First-principles data

CaMgAgGa₂ in I4̄m2 / DFT-r2SCAN / principal component of the electric field gradient at the calcium site 1.38 ×10²¹ V/m² / quadrupole asymmetry parameter for calcium 0.00 / Ca quadrupolar coupling constant CQ (absolute value) 1.36 MHz / highest Ca NQR frequency 0.291 MHz / principal component of the electric field gradient at the magnesium site -0.62 ×10²¹ V/m² / quadrupole asymmetry parameter for magnesium 0.00
TiCo₂Au in P4/mmm / DFT-r2SCAN / Co–Au nearest-neighbor distance 2.62 Å / Ti–Co nearest-neighbor distance 2.62 Å
NbSe₂IBr in P1̄ / r²SCAN+rVV10 / centroid of the occupied Br 4p PDOS (E_VBM = 0) -3.19 eV
PdSnSe4 in C2/m / r²SCAN + SOC / SOC-induced valence-band spin splitting 0.00 meV / spin-splitting coefficient αVB 0.00 eV Å / conduction-band spin splitting 0.00 meV / CB spin-splitting coefficient α 0.00 eV Å
K₂PbNpCl₈ in P2/m / r²SCAN+rVV10 shifted to the HSE06 gap / RI at 589 nm (14° from the c axis) 1.91 / RI at 589 nm (vibration direction 15° from a) 1.98 / refractive index n along [010] at λ = 589 nm 2.01
Mo3S7Cl4 in P21/c / r²SCAN+rVV10 shifted to the HSE06 gap / theoretical offset of the absorption onset above the band gap 0.23 eV / E_onset (direct absorption, α = 10/μm) 3.40 eV / α at 589 nm (direct transitions only) 0.00 per μm / ideal solar cell efficiency η (thickness L = 0.5 μm, direct absorption) 5.8 %
C₉H₁₁ClFNPd in P1̄ / r²SCAN+rVV10 / Bader volume averaged over N sites 8.0 Å^3 / Bader volume averaged over H sites 6.3 Å^3 / Bader volume averaged over Pd sites 20.3 Å^3 / Bader volume averaged over C sites 9.7 Å^3 / Bader volume averaged over Cl sites 29.1 Å^3 / Bader volume averaged over F sites 15.9 Å^3
CeYO2Se in Cm / DFT-r2SCAN / net spin moment 0.20 μB per atom